Calculated properties

OH adsorbed on Si(100)-(2×1), with one OH and one H on each dimer, and every OH on the same side of the row, coverage 0.85 per nm², reacted: its O on 2 Si, inserted into a surface bond, and in the surface 1 Si-Si bond opened by rev-vdW-DF2//r2SCAN+rVV10 (remark: not checked against measurements; electrons probably enter the slab's conduction band, so it's sensitive to the cell and method; other products may be lower) -> E_ads for reactive adsorption from the gas phase (negative if exothermic) -2.97 eV